Computed values

## Na$_{4}$SrCaV$_{8}$O$_{24}$ (space group P422, No. 89)
HSEsol results
computed energy band gap: 4.3 eV